First-principles data

With r²SCAN, we obtain for a Sr atom occupying a Mo lattice site (site 1 of 2) in hexagonal molybdenum mononitride (MoN) in P6<sub>3</sub>/mmc (1 out of 16) a lattice parameter a of 2.877 angstrom, a c-axis length of 11.49 angstrom, an average bond length at the dopant site (6 nearest neighbors) of 2.378 angstrom and a relative change in volume per atom of 3.034 %.
Calculations on a (100) slab of tetragonal SrScP in P4/nmm (thickness t = 16.6 Å) with r²SCAN yield a specific surface energy of 0.8 J/m².
With GGA-PBEsol, we obtain for a (11-20) slab of trigonal Mn<sub>2</sub>ZnO<sub>6</sub> in P-31m (thickness t = 9.6 Å) a total magnetic moment per atom of 0.4 μ_B/atom.
With PBEsol+DMFT, we obtain for tetragonal Ni<sub>5</sub>InP in P4/mmm a largest persistent d-electron local moment in the paramagnet of 0.047 Bohr magnetons and a largest instantaneous d-shell magnetic moment of 0.985 Bohr magnetons.
With r2SCAN+D4, we obtain for triclinic BiTeO<sub>4</sub> in P1 a theoretical largest E<sub>g</sub> near the Fermi energy of 3.075 eV and a theoretical ε(lowest unoccupied) − ε(highest occupied) of 3.075 eV.
With MACE-MPA-0 (machine-learned potential), we obtain for monoclinic La<sub>2</sub>Ru<sub>2</sub>Ir<sub>2</sub>AsP<sub>3</sub> in C2 an average volume per atom of 18 Å^3/atom.
Calculations on a Ge atom occupying an Al lattice site (site 2 of 4) in trigonal In<sub>2</sub>Al<sub>4</sub>As<sub>5</sub>Sb in P3m1 (1 out of 16) with r²SCAN yield a lattice parameter a of 4.173 angstrom, a c-axis length of 20.58 angstrom, an average bond length at the dopant site (4 nearest neighbors) of 2.565 angstrom and a relative change in volume per atom of 0.484 %.
Calculations on a film, in (11-20) orientation, of KScSe<sub>2</sub> (~14 Å thick, indexed on the ordered crystal's axes, outermost K replaced by Rb) with r²SCAN yield an ionization energy of 4.2 eV.